We ran MACE-MPA-0 (machine-learned potential) on La2Pt8NiPd in P63/mmc, No. 194 and found that its compression modulus is 173 GPa.

We ran DFT-PBEsol on TaCoPtAl5 in Pmm2, No. 25 and found that its compression modulus is 155 GPa.

When Pt7In in Fm-3m is calculated with DFT-r2SCAN, the compression modulus is 245 GPa.

When InAl4P4N in Imm2 is calculated with SOGGA11, the compression modulus is 96 GPa.

We ran PET-MAD-S 1.6 (machine-learned potential) on Sc2Ag2Cu2CdIn in P-4m2, No. 115 and found that its compression modulus is 83 GPa.

We ran DFT-r2SCAN on MgCdZnHgTe4 in Pmm2, No. 25 and found that its compression modulus is 42 GPa.

When Ir3Al3Si in R-3m, No. 166 is calculated with HISS, the compression modulus is 230 GPa.

When CaTiIrAl in F-43m, No. 216 is calculated with DFT-r2SCAN, the compression modulus is 131 GPa.

When Mn2GeI6 in P-31m is calculated with rev-vdW-DF2, the compression modulus is 18 GPa.

We ran rVV10 on C24H15F6O8NS8 in P-1, No. 2 and found that its compression modulus is 29 GPa.

When InAl2C in R-3m, No. 166 is calculated with DFT-PBEsol, the compression modulus is 103 GPa.

We ran DFT-r2SCAN on LiAgAl2Se4 in I-42m and found that its compression modulus is 50 GPa.

When Mg2Au2Ga in Immm, No. 71 is calculated with PET-OMat-S (machine-learned potential), the compression modulus is 78 GPa.

We ran PET-OMAD-S (machine-learned potential) on InGa3N2As2 in P3m1, No. 156 and found that its compression modulus is 92 GPa.

We ran DFT-r2SCAN on Mg2SbN3 in C2/c, No. 15 and found that its compression modulus is 137 GPa.

We ran DFT-r2SCAN on M-YNbO4 and found that its compression modulus is 151 GPa.